DFT results

1. free-standing wurtzite (P6_3mc) AlN(0001) slab with 7 cation layers, 2×2 slab, positive and negative faces covered with OH⁻ and H⁺, respectively, at 3 per 33 Å² each: r2SCAN+rVV10 (remark: not checked against measurements) average bond length of 4-fold coordinated N at the positive polar surface 1.91 Å, average q_Bader of N bound to 4 cations (P+ face) -2.37 e, average M–(μ_3-NH) bond length at the P+ surface 2.01 Å, Bader charge averaged over NH species bonded to 3 cations at the surface with positive bound charge -1.57 e, average M–(μ_2-NH2) bond length at the P+ surface 2.02 Å, Bader charge averaged over NH2 species bonded to 2 cations at the surface with positive bound charge -0.82 e
2. Ru(0001) (clean surface), reaction Ru(EtCp)(NC4H4) → C11H12NRu* + H* (by C-H scission; Ru(EtCp)(NC4H4) = (ethylcyclopentadienyl)(pyrrolyl)ruthenium) at a full inhibitor layer of bis(dimethylamino)dimethylsilane (bound by SiMe2(NMe2)2 → SiC6H17N2* + ½ H2; 1.9 per nm²), 1.57 nm² periodic slab model: optB88-vdW//r2SCAN+rVV10 (remark: not checked against measurements; an unconfirmed saddle) transition-state energy relative to the separated reactants 0.80 eV, activation barrier from the adsorbed state 1.69 eV, shift of the transition-state energy by the inhibitor, inhibited less uninhibited surface, each at its best site 3.73 eV
3. isolated neutral Br–Br atom pair, energy: CM frame, scattering: classical, potential: repulsive part, state: lowest found: scalar-relativistic ωB97M-V (remark: not checked against measurements) σ_m at 100 eV 4.50 Å², σ_m at 300 eV 2.74 Å², σ_m at 1000 eV 1.46 Å², σ_m at 3000 eV 0.763 Å²
4. P21/c monoclinic HfO2 with 6.25% Gd and 3.12% Si cation-site substitution and 1.56% compensating O-site vacancies, zero pressure, one Hf29Gd2SiO63 SQS: DFT (r2SCAN) (remark: not checked against measurements) mean high-frequency relative permittivity 4.44
5. gas-phase dissociation Te(tBu)F → TeF + tBu: PBE0-D3(BJ)//ωB97X-D3(BJ) (remark: not checked against measurements) BDE(0 K) 2.03 eV
6. gas-phase reaction MoO(OiPr)4 → MoO(OH)(OiPr)3 + propene: ωB97M-V//PBE0-D3(BJ) (remark: not checked against measurements) H_TS − H_reactants at 298 K, single step 217.8 kJ/mol, Gibbs activation energy of the one-step reaction at 298 K and 1 bar 212 kJ/mol, Gibbs activation energy of the one-step reaction at 500 K and 1 bar 209 kJ/mol, Gibbs activation energy of the one-step reaction at 700 K and 1 bar 206 kJ/mol
7. gas-phase reaction [SnCl2]2 → 2 SnCl2: ωB97M-V//PBE0-D3(BJ) enthalpy of dissociation at 298 K 108.9 kJ/mol, reaction Gibbs free energy at 298 K and 1 bar 59 kJ/mol, reaction Gibbs free energy at 500 K and 1 bar 23 kJ/mol, reaction Gibbs free energy at 700 K and 1 bar -13 kJ/mol
8. gas-phase reaction SiCl3(NCO) → SiCl3 + NCO: PBE0-D3(BJ) Si-N bond distance to the departing ligand in the reactant complex 1.680 Å, total Wiberg-Mayer bond order to the dissociating ligand 0.78, relaxed force constant of the breaking bond 408 N/m, net charge on the dissociating ligand in the undissociated reactant from Bader analysis -0.81 e, electronic dissociation energy with fragments kept at their geometries in the reactant 493 kJ/mol
9. dehydrated a-SiO2 (strained, exposed Si sites, 1.4 free OH nm⁻²), C atom (bonded to 3 H and Si; C-Si 1.87 Å; one of 5 alike) of intact adsorbed SiMe3(NHSiMe3), adsorbed at a surface density of 0.69 × 10¹⁴ per cm²: PBEsol ΔSCF on r2SCAN+rVV10 geometries (remark: its lab check passed, but had no case like this; one small patch, and a learned potential made the glass; the surface is metastable, as it has a lower form) C 1s XPS binding energy referred to the vacuum level of the surface before adsorption and calibrated to a single measured peak 290.58 eV
10. aqueous cleavage of the Si-H bond of Si(OSiH3)(SiH3)(OH)-H (a cluster model of silicon with oxygen) by HF, 3 extra explicit H2O, [etchant] = 1 M, associative alternative to the lowest pathway found: PBE0-D3(BJ)/SMD//B3LYP-D4 (remark: this method missed its lab check) Gibbs energy of activation at 25 °C taken as the largest increase from the reactants or any preceding minimum 63.8 kJ/mol
11. bare Cu(111), Cl atom (in ClH2Si; bonded to Si) of reacted SiH3Cl (split into ClH2Si (on Cu) and H (on Cu)), coverage 1.14 per nm²: r2SCAN ΔSCF on r2SCAN+rVV10 geometries (remark: its lab check passed, but had no case like this; other products may be lower) Cl 2p3/2 BE (vs. E_F, one-point calibration to experiment) 198.89 eV
12. amorphous Ga-Zn-O with Ga:Zn = 1:1, Ga atom (neighbours O at 1.83, 1.88 and 1.90 Å; H at 1.61 Å; nearest metal Zn at 2.86 Å; 1.61 Å from the defect) at an O vacancy holding one H (charge 0; as H on metal; the missing O was bonded to 2 Ga and 2 Zn; nearest metals Ga at 1.8 Å, Ga at 1.8 Å, Zn at 2.3 Å, Zn at 2.3 Å and Zn at 3.5 Å): HSE06 on r2SCAN geometries (remark: not checked against measurements; a learned potential made the glass; this method's Ga and In couplings were 30 to 70% too small in two measured radicals; the isotropic part lacks core polarization; this form is never the stable one in HSE06) isotropic component of the ⁶⁹Ga hyperfine coupling tensor -20.3 MHz, ⁶⁹Ga principal hyperfine coupling (smallest in magnitude) -6.4 MHz, ⁶⁹Ga hyperfine coupling A_yy (intermediate-magnitude principal value) -26.2 MHz, principal ⁶⁹Ga HFCC (largest in magnitude) -28.2 MHz
13. Si(111), each top Si atom capped by one H, after adsorption of 3.5 H nm⁻², in-plane supercell area: 1.15 nm2: r2SCAN+rVV10 (remark: a rebuilt layer, which a real surface needn't reach; from a provisional projection) H-Si ICOHP (avg.), added H attached to 1 Si -6.05 eV, mean BO(H–Si) by ICOBI, added H bonded to 1 Si 0.91
14. Ni (single atom) / free-standing pristine 1L 1H-MoTe2: rev-vdW-DF2 on r2SCAN+rVV10 geometries (remark: the same calculation in r2SCAN+rVV10 missed its lab check) binding energy at the global-minimum site with respect to the free atom, positive if bound 4.03 eV, energy at the top of the pass-through barrier, relative to the atom far from the sheet -3.73 eV
15. substrate-free HfO2 film with a thickness of 8 cation layers, cut parallel to the (011) plane of the polar Pca21 crystal, polar axis [001], H2O-covered surfaces (5 H2O/37 Å² each): LDA on r2SCAN+rVV10 geometries (remark: not checked against measurements; includes the effect of the field from its faces' net charge) surface excess energy per unit area relative to the parent crystal and gaseous H2O at 0 K, averaged over both sides -1.319 J/m^2, ΔE vs. bulk m-phase (P21/c) and free H2O at 0 K -333.6 meV per cation
16. surface dissociation step Al(CH3)2Cl* + * → Al(CH3)2* + Cl* on Al/Sc-terminated Al3Sc(111): harmonic transition-state theory on r2SCAN+rVV10//rev-vdW-DF2 (remark: the same calculation in rev-vdW-DF2 missed its lab check on barriers; no saddle, as the path falls straight to the products) log10 of the forward rate coefficient in s⁻¹ at 200 °C 11.1, log10 of the forward rate coefficient in s⁻¹ at 300 °C 11.3, log10 of the forward rate coefficient in s⁻¹ at 400 °C 11.4, log10 of the site-normalized backward rate constant in s⁻¹ at unit coverages, 300 °C 9.6, reactive sticking coefficient at 300 °C (log10) 0.0
17. amorphous In-Ga-Zn oxide (In:Ga:Zn = 3:2:1), In atom (with a share of the trapped electrons; neighbours O at 2.15, 2.22, 2.26, 2.27 and 2.30 Å; nearest metal In at 2.81 Å; 2.7 Å from the defect) at interstitial H (charge -1; as a hydroxyl; nearest metals Zn at 2.3 Å, Ga at 2.5 Å, In at 2.7 Å, In at 2.7 Å and In at 2.7 Å): HSE06 ΔSCF on r2SCAN geometries (remark: not checked against measurements; a learned potential made the glass; it may ionize in a larger cell; metals trap two of the electrons, and in HSE06 such forms are almost never as stable as charge +1; includes a lasting rearrangement of the glass; without the cell's charged background, about 0.2 eV higher per unit of positive charge) In 3d XPS binding energy shift vs. the mean over In atoms in the defect-free film -0.62 eV
18. InGaZnO4 (P2/m), Pt on Ga's site, Ga and Zn ordered in rows, charge +2, spin 1/2, about C1 symmetry, nucleus: Ga with 5 O at 1.85 to 2.17 Å, 3.45 Å from the atom with the most spin: r2SCAN on HSE06 geometries (remark: the isotropic part lacks core polarization; in a test radical the isotropic part was over 25% off the all-electron value) ⁶⁹Ga isotropic hyperfine coupling 33.1 MHz, axial hyperfine coupling constant b of ⁶⁹Ga (with A∥ = a + 2b) 7.11 MHz
19. polar orthorhombic (Pca21) Hf0.5Zr0.5O2 with N on 9.38% of the anion sites and compensating vacancies on 4.69% of the O sites, stress-free, one quasi-random Hf16Zr16O55N6 cell: r2SCAN+rVV10 (remark: a more distorted form of the stress-free polar phase is lower) effective number of nearest neighbors of Hf 6.6, average length of bonds to Hf 2.134 Å, effective number of nearest neighbors of Zr 6.4, average length of bonds to Zr 2.141 Å, effective number of nearest neighbors of O 3.4, average length of bonds to O 2.137 Å
20. gas-phase reaction ZnCpCl → ZnCp + Cl: a collision-limit estimate on CCSD(T)//PBE0-D3(BJ) (remark: not checked against measurements) upper limit of log10 k∞ (k∞ in s⁻¹) at 200 °C -30.4, upper limit of log10 k∞ (k∞ in s⁻¹) at 300 °C -22.1, upper limit of log10 k∞ (k∞ in s⁻¹) at 400 °C -16.3
21. amorphous In2O3, O atom (bonded to 3 In; 3.39 Å from the defect) at an O vacancy (charge 0; the missing O was bonded to 3 In; nearest metals In at 1.7 Å, In at 2.0 Å, In at 2.6 Å, In at 3.8 Å and In at 3.8 Å): DFT (r2SCAN) (remark: such values missed their lab check; a learned potential made the glass; it may ionize in a larger cell) C_Q(¹⁷O) 3.07 MHz, electric-field-gradient (EFG) asymmetry η 0.63
22. aqueous SiF3-OSiH3 + F⁻ reaction (Si–O cleavage, SiO2 cluster model), 3 extra explicit H2O, [etchant] = 1 M, associative alternative to the lowest pathway found: PBE0-D3(BJ)/SMD//B3LYP-D4 (remark: this method missed its lab check; rough, as a constrained structure stands in for a saddle) Gibbs energy of activation at 25 °C taken as the largest increase from the reactants or any preceding minimum 50.8 kJ/mol
23. Sn (single atom) / free-standing pristine 1L 1H-MoS2, transition-state structure for through-plane migration across the sheet: r2SCAN+rVV10 ΔE_def(sheet) 8.24 eV
24. Nb (Im-3m), V on Nb's site: DFT (r2SCAN) (remark: it's magnetic in only some functionals) relaxation volume V_rel calculated with a supercell of 216 lattice sites -3.5 Å³, distance from the point-defect atom to the closest niobium atom 2.83 Å, Bader charge of the V defect atom 0.24 e, m_loc(V defect), sign relative to the total moment of the cell 1.52 Bohr magnetons
25. H-covered 4H-SiC(000-1) with bilayer steps, reaction SiHCl(g) + H* → SiH2Cl* (insertion in a surface bond) at a surface Si atom at a step's edge, 2.62 nm² cell: ωB97M-V//r2SCAN+rVV10 with a CCSD(T) cluster correction (remark: not checked against measurements) activation energy from the adsorbed state 0.55 eV, transition-state energy relative to the separated reactants -0.20 eV, barrier for the reverse reaction 1.80 eV
26. gaseous In(guan)3, guan: N,N'-diisopropyl-2-dimethylamidoguanidinato: PBE0-D3(BJ) permanent electric dipole moment 0.00 D, HOMO level -5.54 eV, calculated HOMO/LUMO gap, ΔE_H-L 5.28 eV, zero-point vibrational energy (ZPVE) 2285.2 kJ/mol, standard molar entropy S°_m(298 K) 1087 J/(mol K), harmonic wavenumber of the most intense infrared absorption 1571 cm^-1
27. the gas-phase dissociative ionization e⁻ + Rh(EtCp)(C2H4) → Rh(C2H4)⁺ + EtCp + 2 e⁻: ωB97M-V//ωB97X-D3(BJ) (remark: not checked against measurements) thermochemical threshold E_th(0 K) 10.18 eV
28. surface reaction Ti(C2H5)Br3_ads → TiBr3_ads + C2H5_ads on Al3Ti(110), Al termination: harmonic transition-state theory on rev-vdW-DF2 (remark: this method missed its lab check on barriers; the program warned about an electronic state) log10 of the site-normalized backward rate constant in s⁻¹ at unit coverages, 300 °C 9.6
29. Ge2 Ni2 Y1 (I4/mmm), (110) single crystal, transport along [1-11], fully diffuse surface scattering (p = 0): r2SCAN + a Boltzmann size-effect model (remark: not checked against measurements; its bulk resistivity comes from a calculation that missed its lab check) resistivity of a 5 nm wide square wire at 295 K 38.6 μΩ·cm, resistivity of a 10 nm wide square wire at 295 K 28.2 μΩ·cm, resistivity of a 20 nm wide square wire at 295 K 23.2 μΩ·cm
30. initially bare RuAl(110), after adsorbing 8.0 N per nm², reaction NH3(g) → N(surface) + 3/2 H2(g), 1.00 nm² cell: rev-vdW-DF2//r2SCAN+rVV10 (remark: r2SCAN+rVV10 missed its lab check; r2SCAN+rVV10's magnetism here may be an artefact; this coverage is unstable against its neighbours, or a lower structure was missed) mean energy of reaction for building up this coverage from zero 0.47 eV
31. reaction CH3CH2CH2(a) → CH3CHCH2(a) + H(a) on δ-Ni2Si(100), Ni termination, b < a < c axis convention: harmonic transition-state theory on r2SCAN+rVV10//rev-vdW-DF2 (remark: the same calculation in rev-vdW-DF2 missed its lab check on barriers) log10 of the forward rate coefficient in s⁻¹ at 200 °C 12.8, log10 of the forward rate coefficient in s⁻¹ at 300 °C 12.9, log10 of the forward rate coefficient in s⁻¹ at 400 °C 13.0, log10 of the site-normalized backward rate constant in s⁻¹ at unit coverages, 300 °C 9.3
32. carbon (C) (Fd-3m), under uniaxial strain perpendicular to (111), in-plane lattice parameters fixed: DFT (r2SCAN) in-plane normal stress σ_[1-10] at σ_max (+ for tension) 5.62 GPa, in-plane normal stress component orthogonal to [1-10] at the stress maximum (positive if tensile) 5.62 GPa, minimum C–C distance at maximum stress among atoms that are neighbors in the unstrained crystal 1.54 Å, max. C-C interatomic distance at max. stress (zero-strain neighbor list) 1.80 Å